Relaxed structures from a DFT study of Cu on Ga's site in InGaAs2 (P-4m2)

They can include metastable forms and reference structures, such as a clean host or a free molecule. Learned potentials proposed many of the starting structures, and made any amorphous part.

A periodic cell (As108CuGa53In54, charge -2), relaxed in HSE06:
216
Lattice="12.459 -12.459 0 12.459 12.459 0 0 0 17.7673" pbc="T T T"
In 12.44 -12.389 0.045
In 12.438 -8.368 0.041
In 8.306 -4.15 0.003
In 12.459 -4.173 0.013
In 16.612 -4.173 0.013
In 20.765 -4.15 0.003
In 4.153 -4.125 0.016
In 12.457 -0.002 0.001
In 16.614 -0.002 0.001
In 4.172 0.07 0.045
In 4.174 4.091 0.041
In 12.457 4.161 0.002
In 16.614 4.161 0.002
In 12.459 8.334 0.016
As 8.309 -6.229 1.595
As 12.471 -6.243 1.598
As 16.6 -6.242 1.598
As 4.14 -2.056 1.602
As 8.303 -2.072 1.596
As 12.46 -2.078 1.593
As 16.611 -2.078 1.593
As 20.768 -2.072 1.596
As 8.327 2.079 1.593
As 12.466 2.079 1.592
As 16.604 2.079 1.592
As 20.743 2.079 1.593
As 8.303 6.23 1.595
As 12.46 6.237 1.594
As 16.611 6.237 1.594
As 12.472 10.403 1.602
As 12.508 -10.376 1.662
As 4.104 2.083 1.662
Ga 10.408 -10.385 2.898
Ga 6.204 2.074 2.898
Ga 14.536 -6.265 3.02
Ga 6.231 -6.229 2.962
Ga 10.397 -6.248 2.96
Ga 6.215 -2.063 2.962
Ga 10.381 -2.081 2.961
Ga 14.536 -2.074 2.966
Ga 18.69 -2.081 2.961
Ga 2.077 -2.048 3.027
Cu 2.076 2.071 2.959
Ga 10.39 2.074 2.956
Ga 14.535 2.074 2.962
Ga 18.68 2.074 2.956
Ga 6.215 6.211 2.96
Ga 10.381 6.229 2.961
Ga 14.536 6.221 2.968
Ga 10.397 10.396 2.962
As 14.535 -8.365 4.26
As 10.396 -8.321 4.323
As 6.228 -4.151 4.328
As 10.384 -4.159 4.327
As 18.687 -4.159 4.327
As 14.536 -4.14 4.326
As 6.215 0.012 4.324
As 10.38 -0.002 4.33
As 14.535 0.003 4.33
As 18.691 -0.001 4.33
As 22.856 0.012 4.324
As 2.077 0.051 4.267
As 6.216 4.138 4.323
As 14.535 4.144 4.331
As 10.38 4.151 4.33
As 18.691 4.151 4.33
As 10.385 8.308 4.328
As 14.536 8.286 4.33
In 8.328 -8.304 5.909
In 12.523 -8.289 5.877
In 16.548 -8.289 5.877
In 8.306 -4.151 5.919
In 12.464 -4.159 5.923
In 16.608 -4.159 5.923
In 4.149 -4.145 5.925
In 0.063 -0.019 5.881
In 4.09 -0.018 5.881
In 8.285 0.002 5.909
In 12.455 -0.001 5.921
In 16.616 -0.001 5.921
In 20.786 0.002 5.909
In 8.284 4.155 5.909
In 12.455 4.157 5.922
In 16.616 4.157 5.922
In 8.306 8.308 5.919
In 12.463 8.313 5.925
As 12.464 -10.382 7.481
As 8.307 -6.23 7.516
As 12.453 -6.235 7.518
As 16.618 -6.235 7.518
As 4.159 -2.071 7.522
As 8.305 -2.072 7.516
As 12.458 -2.077 7.517
As 16.613 -2.077 7.517
As 20.766 -2.072 7.516
As 4.148 2.077 7.481
As 8.301 2.078 7.511
As 12.457 2.078 7.517
As 16.614 2.078 7.517
As 20.77 2.078 7.511
As 8.305 6.229 7.516
As 12.458 6.231 7.519
As 16.613 6.231 7.519
As 12.453 10.388 7.522
Ga 10.405 -10.385 8.861
Ga 6.232 -6.232 8.882
Ga 10.387 -6.23 8.883
Ga 14.536 -6.232 8.875
Ga 18.684 -6.23 8.883
Ga 6.226 -2.082 8.885
Ga 10.381 -2.08 8.881
Ga 14.536 -2.081 8.883
Ga 18.691 -2.08 8.881
Ga 2.077 2.073 8.852
Ga 6.207 2.074 8.861
Ga 10.375 2.074 8.878
Ga 14.536 2.074 8.882
Ga 18.696 2.074 8.878
Ga 10.38 6.227 8.882
Ga 14.536 6.228 8.885
Ga 10.386 10.377 8.885
Ga 14.536 10.378 8.879
As 10.387 -8.311 10.246
As 14.536 -8.312 10.243
As 2.077 0.002 10.245
As 6.225 0.001 10.247
As 10.381 -0.001 10.25
As 18.69 -0.001 10.25
As 22.846 0.001 10.247
As 6.225 4.148 10.247
As 6.23 -4.157 10.255
As 10.383 -4.154 10.254
As 14.536 -4.156 10.252
As 18.688 -4.154 10.253
As 14.536 -0.002 10.251
As 10.381 4.15 10.251
As 18.69 4.15 10.251
As 14.535 4.15 10.252
As 10.382 8.302 10.255
As 14.536 8.303 10.255
In 12.464 -12.452 11.845
In 8.312 -8.305 11.841
In 12.464 -8.309 11.844
In 8.307 -4.15 11.845
In 12.461 -4.158 11.847
In 16.61 -4.158 11.847
In 20.764 -4.15 11.845
In 4.152 -4.143 11.85
In 4.149 0.007 11.845
In 8.301 0.003 11.841
In 12.457 0 11.844
In 16.614 0 11.844
In 20.77 0.003 11.841
In 4.148 4.15 11.844
In 8.3 4.154 11.841
In 12.457 4.158 11.845
In 16.614 4.158 11.845
In 12.46 8.316 11.85
As 12.462 -10.38 13.447
As 8.303 -6.226 13.435
As 12.462 -6.232 13.443
As 16.609 -6.232 13.443
As 4.15 -2.068 13.445
As 8.309 -2.074 13.436
As 12.461 -2.077 13.439
As 16.61 -2.077 13.439
As 20.763 -2.074 13.436
As 4.15 2.079 13.447
As 8.308 2.079 13.436
As 12.46 2.079 13.438
As 16.611 2.079 13.438
As 20.763 2.079 13.436
As 8.309 6.233 13.435
As 12.461 6.235 13.441
As 16.61 6.235 13.44
As 12.462 10.391 13.445
Ga 14.535 -6.255 14.828
Ga 6.229 -6.228 14.808
Ga 10.379 -6.235 14.804
Ga 2.077 -2.053 14.83
Ga 6.233 -2.073 14.806
Ga 10.383 -2.081 14.807
Ga 14.536 -2.087 14.811
Ga 18.688 -2.081 14.807
Ga 22.838 -2.073 14.806
Ga 2.076 2.075 14.837
Ga 6.232 2.074 14.811
Ga 10.382 2.074 14.806
Ga 14.535 2.075 14.808
Ga 18.689 2.075 14.806
Ga 22.839 2.074 14.811
Ga 6.233 6.224 14.804
Ga 10.383 6.231 14.808
Ga 14.535 6.237 14.813
As 10.385 -8.301 16.168
As 14.535 -8.312 16.21
As 6.227 -4.152 16.175
As 10.385 -4.156 16.174
As 14.536 -4.16 16.178
As 18.686 -4.155 16.174
As 2.077 0.007 16.211
As 6.225 -0.006 16.171
As 10.383 -0.003 16.171
As 14.535 -0.003 16.173
As 18.688 -0.003 16.171
As 22.846 -0.006 16.171
As 6.227 4.158 16.168
As 10.383 4.153 16.172
As 14.535 4.154 16.174
As 18.688 4.153 16.172
As 10.386 8.307 16.175
As 14.536 8.312 16.181
In 8.311 -8.307 17.765
In 8.301 0.006 17.765
In 20.77 0.006 17.765
In 8.301 4.152 17.765

A periodic cell (As108CuGa53In54, charge -1, net moment 1 μB), relaxed in HSE06:
216
Lattice="12.459 -12.459 0 12.459 12.459 0 0 0 17.7673" pbc="T T T"
In 8.306 -4.152 0
In 12.456 -4.163 0.006
In 16.614 -4.162 0.006
In 4.157 -4.148 0
In 12.457 -0.002 -0.001
In 16.614 -0.002 -0.001
In 8.306 8.307 0
In 12.455 8.311 0
In 12.446 -12.413 0.057
In 12.458 -8.354 0.072
In 4.166 0.046 0.056
In 4.154 4.105 0.072
As 8.305 -6.227 1.594
As 12.466 -6.226 1.607
As 16.605 -6.226 1.607
As 4.152 -2.082 1.594
As 8.307 -2.075 1.594
As 12.459 -2.076 1.594
As 16.612 -2.076 1.594
As 20.764 -2.075 1.594
As 8.343 2.079 1.588
As 12.468 2.077 1.591
As 16.603 2.077 1.591
As 20.728 2.079 1.588
As 8.307 6.232 1.594
As 12.459 6.229 1.592
As 16.612 6.229 1.592
As 12.46 10.377 1.594
As 12.467 -10.397 1.701
As 4.146 2.062 1.702
Ga 6.258 2.075 2.928
Ga 22.814 2.075 2.928
Ga 10.386 -6.239 2.963
Ga 14.535 -6.214 3.01
Ga 6.225 -2.077 2.96
Ga 10.383 -2.08 2.962
Ga 14.535 -2.063 2.964
Ga 18.688 -2.08 2.962
Cu 2.077 2.073 2.953
Ga 10.4 2.073 2.962
Ga 14.535 2.075 2.962
Ga 18.671 2.073 2.961
Ga 6.226 6.22 2.963
Ga 10.383 6.226 2.961
Ga 14.535 6.214 2.96
Ga 18.688 6.226 2.961
Ga 10.387 10.382 2.96
Ga 14.535 10.356 2.977
As 14.535 -8.327 4.234
As 2.076 0.006 4.219
As 10.379 -8.314 4.326
As 6.231 -4.156 4.329
As 10.383 -4.155 4.33
As 18.688 -4.155 4.33
As 14.535 -4.119 4.337
As 6.241 0.002 4.322
As 10.385 -0.003 4.331
As 14.535 0.008 4.333
As 18.686 -0.002 4.331
As 22.83 0.002 4.321
As 6.233 4.145 4.326
As 14.535 4.145 4.332
As 10.383 4.151 4.331
As 18.687 4.151 4.331
As 10.381 8.303 4.329
As 14.535 8.275 4.332
In 8.314 -8.301 5.92
In 12.509 -8.288 5.862
In 16.561 -8.288 5.862
In 8.307 -4.152 5.923
In 12.459 -4.152 5.928
In 16.612 -4.151 5.928
In 4.153 -4.149 5.922
In 0.039 0.009 5.854
In 4.114 0.009 5.854
In 8.302 -0.001 5.922
In 12.458 0 5.926
In 16.613 0 5.926
In 20.769 -0.001 5.922
In 8.298 4.159 5.92
In 12.457 4.158 5.924
In 16.614 4.158 5.924
In 8.305 8.307 5.923
In 12.459 8.31 5.922
As 12.469 -10.375 7.471
As 8.306 -6.227 7.521
As 12.458 -6.237 7.508
As 16.613 -6.237 7.508
As 4.149 -2.056 7.496
As 8.307 -2.076 7.521
As 12.458 -2.074 7.524
As 16.613 -2.074 7.524
As 20.764 -2.076 7.521
As 4.143 2.084 7.471
As 8.303 2.079 7.514
As 12.457 2.08 7.519
As 16.614 2.08 7.519
As 20.768 2.079 7.514
As 8.306 6.232 7.522
As 12.458 6.234 7.521
As 16.613 6.234 7.521
As 12.463 10.403 7.496
Ga 2.076 2.074 8.85
Ga 10.403 -10.384 8.857
Ga 6.231 -6.228 8.887
Ga 10.39 -6.234 8.88
Ga 14.535 -6.235 8.872
Ga 18.681 -6.234 8.88
Ga 2.076 -2.069 8.869
Ga 6.222 -2.07 8.875
Ga 10.382 -2.08 8.89
Ga 14.535 -2.082 8.888
Ga 18.689 -2.08 8.89
Ga 6.208 2.075 8.857
Ga 10.377 2.075 8.883
Ga 14.535 2.075 8.884
Ga 18.694 2.075 8.883
Ga 10.381 6.231 8.887
Ga 14.535 6.232 8.886
Ga 10.39 10.389 8.875
As 10.392 -8.313 10.244
As 14.535 -8.314 10.24
As 2.076 0.006 10.241
As 6.22 0.006 10.244
As 22.851 0.006 10.244
As 6.22 4.146 10.244
As 14.535 8.314 10.247
As 10.385 -4.159 10.256
As 14.535 -4.161 10.252
As 18.686 -4.159 10.256
As 6.224 -4.147 10.251
As 10.379 0 10.254
As 14.535 -0.001 10.253
As 18.692 0 10.254
As 10.379 4.152 10.254
As 14.535 4.153 10.252
As 18.692 4.152 10.254
As 10.387 8.312 10.251
In 8.316 -8.308 11.84
In 12.466 -8.312 11.845
In 8.306 -4.151 11.845
In 4.149 -4.139 11.848
In 0.007 0.009 11.846
In 4.146 0.009 11.846
In 8.296 0.005 11.841
In 12.458 0 11.846
In 16.613 0 11.846
In 20.775 0.005 11.841
In 4.146 4.147 11.845
In 8.296 4.151 11.84
In 12.457 4.157 11.845
In 16.613 4.157 11.845
In 8.306 8.308 11.845
In 12.463 8.32 11.848
In 12.463 -4.162 11.851
In 16.608 -4.162 11.851
As 8.313 -6.232 13.438
As 12.466 -6.239 13.449
As 16.604 -6.239 13.449
As 4.147 -2.065 13.447
As 8.303 -2.073 13.437
As 12.46 -2.079 13.438
As 16.611 -2.079 13.438
As 20.768 -2.073 13.437
As 8.299 2.079 13.441
As 12.459 2.079 13.438
As 16.612 2.079 13.438
As 20.771 2.079 13.441
As 8.299 6.227 13.438
As 12.459 6.236 13.436
As 16.611 6.236 13.436
As 12.465 10.394 13.447
As 12.466 -10.381 13.451
As 4.146 2.078 13.451
Ga 10.387 -10.385 14.818
Ga 14.535 -6.255 14.836
Ga 6.232 -6.231 14.801
Ga 10.39 -6.241 14.815
Ga 2.076 -2.057 14.832
Ga 6.227 -2.072 14.81
Ga 10.382 -2.081 14.802
Ga 14.535 -2.086 14.809
Ga 18.689 -2.081 14.802
Ga 2.076 2.071 14.84
Ga 6.225 2.074 14.819
Ga 10.379 2.074 14.803
Ga 14.535 2.074 14.806
Ga 18.691 2.074 14.803
Ga 6.222 6.218 14.815
Ga 10.38 6.228 14.801
Ga 14.535 6.233 14.806
Ga 10.384 10.387 14.81
As 10.398 -8.312 16.194
As 14.535 -8.323 16.224
As 6.231 -4.156 16.168
As 10.383 -4.156 16.172
As 14.535 -4.16 16.18
As 18.688 -4.156 16.172
As 2.076 0.007 16.221
As 6.221 -0.003 16.183
As 10.383 -0.003 16.169
As 14.535 -0.004 16.172
As 18.688 -0.003 16.169
As 22.85 -0.003 16.183
As 6.214 4.147 16.194
As 10.383 4.153 16.168
As 14.535 4.153 16.171
As 18.688 4.153 16.168
As 10.381 8.303 16.168
As 14.535 8.307 16.176
In 8.306 -8.304 17.765
In 8.305 0.002 17.764
In 20.766 0.002 17.764
In 8.306 4.155 17.765
In 12.457 4.155 17.765
In 16.614 4.155 17.765

A periodic cell (As108CuGa53In54, charge -2), relaxed in HSE06:
216
Lattice="12.459 -12.459 0 12.459 12.459 0 0 0 17.7673" pbc="T T T"
In 12.44 -12.389 0.045
In 12.438 -8.368 0.041
In 8.306 -4.15 0.003
In 12.459 -4.173 0.013
In 16.612 -4.173 0.013
In 20.765 -4.15 0.003
In 4.153 -4.125 0.016
In 12.457 -0.002 0.001
In 16.614 -0.002 0.001
In 4.171 0.07 0.045
In 4.174 4.091 0.041
In 12.457 4.161 0.002
In 16.614 4.161 0.002
In 12.459 8.334 0.016
As 8.309 -6.229 1.596
As 12.471 -6.243 1.598
As 16.6 -6.243 1.598
As 4.14 -2.056 1.602
As 8.303 -2.072 1.596
As 12.459 -2.078 1.593
As 16.611 -2.078 1.593
As 20.768 -2.072 1.596
As 8.327 2.079 1.594
As 12.466 2.079 1.592
As 16.604 2.079 1.592
As 20.744 2.079 1.593
As 8.303 6.23 1.596
As 12.46 6.237 1.594
As 16.611 6.237 1.594
As 12.472 10.403 1.602
As 12.508 -10.376 1.662
As 4.104 2.083 1.662
Ga 10.408 -10.385 2.898
Ga 6.203 2.074 2.898
Ga 14.535 -6.265 3.021
Ga 6.231 -6.23 2.962
Ga 10.397 -6.248 2.96
Ga 6.215 -2.063 2.962
Ga 10.381 -2.081 2.961
Ga 14.535 -2.075 2.966
Ga 18.69 -2.081 2.961
Ga 2.076 -2.048 3.027
Cu 2.076 2.07 2.959
Ga 10.39 2.074 2.957
Ga 14.535 2.073 2.963
Ga 18.68 2.074 2.957
Ga 6.214 6.211 2.96
Ga 10.381 6.229 2.962
Ga 14.535 6.221 2.968
Ga 10.397 10.396 2.962
As 14.535 -8.366 4.26
As 10.396 -8.322 4.323
As 6.227 -4.151 4.328
As 10.384 -4.159 4.327
As 18.687 -4.159 4.327
As 14.535 -4.14 4.327
As 6.215 0.012 4.324
As 10.38 -0.002 4.33
As 14.535 0.003 4.33
As 18.691 -0.002 4.33
As 22.856 0.012 4.324
As 2.076 0.051 4.268
As 6.216 4.137 4.323
As 14.535 4.144 4.331
As 10.38 4.151 4.33
As 18.691 4.151 4.33
As 10.385 8.308 4.328
As 14.535 8.285 4.33
In 8.328 -8.305 5.909
In 12.523 -8.289 5.877
In 16.547 -8.289 5.877
In 8.306 -4.152 5.919
In 12.463 -4.16 5.923
In 16.607 -4.16 5.923
In 4.149 -4.146 5.926
In 0.063 -0.019 5.881
In 4.09 -0.019 5.881
In 8.284 0.002 5.909
In 12.455 -0.001 5.921
In 16.616 -0.001 5.921
In 20.786 0.002 5.909
In 8.284 4.154 5.909
In 12.455 4.156 5.922
In 16.616 4.156 5.922
In 8.306 8.307 5.919
In 12.463 8.313 5.926
As 12.464 -10.382 7.482
As 8.307 -6.23 7.516
As 12.453 -6.235 7.518
As 16.617 -6.235 7.518
As 4.159 -2.072 7.523
As 8.305 -2.073 7.516
As 12.458 -2.077 7.517
As 16.613 -2.077 7.517
As 20.766 -2.073 7.516
As 4.148 2.077 7.482
As 8.301 2.078 7.512
As 12.457 2.077 7.517
As 16.614 2.077 7.517
As 20.77 2.078 7.512
As 8.305 6.229 7.516
As 12.458 6.231 7.519
As 16.613 6.231 7.519
As 12.453 10.387 7.523
Ga 10.405 -10.386 8.862
Ga 6.232 -6.233 8.883
Ga 10.387 -6.231 8.883
Ga 14.535 -6.233 8.876
Ga 18.684 -6.231 8.883
Ga 6.226 -2.082 8.885
Ga 10.38 -2.08 8.882
Ga 14.535 -2.082 8.883
Ga 18.69 -2.08 8.881
Ga 2.076 2.073 8.852
Ga 6.207 2.073 8.862
Ga 10.375 2.073 8.878
Ga 14.535 2.073 8.882
Ga 18.696 2.073 8.878
Ga 10.38 6.226 8.883
Ga 14.535 6.228 8.885
Ga 10.386 10.376 8.885
Ga 14.535 10.377 8.879
As 10.386 -8.312 10.247
As 14.535 -8.313 10.243
As 2.076 0.001 10.245
As 6.225 0.001 10.247
As 18.69 -0.001 10.25
As 22.846 0.001 10.247
As 6.225 4.147 10.247
As 6.23 -4.158 10.256
As 10.383 -4.154 10.254
As 14.535 -4.156 10.252
As 18.688 -4.154 10.254
As 10.381 -0.001 10.25
As 14.535 -0.002 10.251
As 10.381 4.149 10.251
As 14.535 4.15 10.252
As 18.69 4.149 10.251
As 10.382 8.301 10.256
As 14.535 8.303 10.255
In 12.463 -12.452 11.845
In 8.312 -8.305 11.842
In 12.464 -8.309 11.844
In 8.307 -4.15 11.845
In 12.461 -4.158 11.847
In 16.61 -4.158 11.847
In 20.764 -4.15 11.845
In 4.152 -4.143 11.85
In 4.148 0.007 11.845
In 8.301 0.003 11.841
In 12.457 0 11.845
In 16.613 0 11.845
In 20.77 0.003 11.841
In 4.148 4.15 11.844
In 8.3 4.154 11.842
In 12.457 4.158 11.846
In 16.614 4.158 11.846
In 12.46 8.316 11.85
As 12.462 -10.38 13.447
As 8.302 -6.226 13.436
As 12.462 -6.232 13.443
As 16.609 -6.232 13.443
As 4.15 -2.069 13.445
As 8.308 -2.074 13.436
As 12.46 -2.077 13.439
As 16.61 -2.077 13.439
As 20.762 -2.074 13.436
As 4.15 2.079 13.447
As 8.308 2.079 13.436
As 12.46 2.079 13.439
As 16.611 2.079 13.438
As 20.763 2.079 13.436
As 8.309 6.232 13.436
As 12.46 6.235 13.441
As 16.61 6.235 13.441
As 12.462 10.39 13.445
Ga 14.535 -6.255 14.828
Ga 6.229 -6.228 14.808
Ga 10.379 -6.235 14.804
Ga 2.076 -2.053 14.83
Ga 6.233 -2.073 14.807
Ga 10.383 -2.081 14.807
Ga 14.535 -2.087 14.811
Ga 18.688 -2.081 14.807
Ga 22.838 -2.073 14.807
Ga 2.076 2.075 14.837
Ga 6.232 2.074 14.811
Ga 10.382 2.074 14.806
Ga 14.535 2.075 14.808
Ga 18.689 2.075 14.806
Ga 22.838 2.074 14.811
Ga 6.233 6.224 14.804
Ga 10.383 6.231 14.808
Ga 14.535 6.237 14.813
As 10.385 -8.301 16.168
As 14.535 -8.312 16.209
As 6.226 -4.152 16.176
As 10.385 -4.156 16.174
As 14.535 -4.16 16.179
As 18.686 -4.155 16.174
As 2.076 0.007 16.211
As 6.225 -0.006 16.171
As 10.383 -0.003 16.172
As 14.535 -0.004 16.174
As 18.688 -0.003 16.172
As 22.846 -0.006 16.171
As 6.227 4.158 16.168
As 10.383 4.153 16.172
As 14.535 4.154 16.174
As 18.687 4.153 16.172
As 10.385 8.307 16.176
As 14.535 8.312 16.181
In 8.311 -8.307 17.765
In 8.3 0.006 17.765
In 20.77 0.006 17.765
In 8.301 4.152 17.765
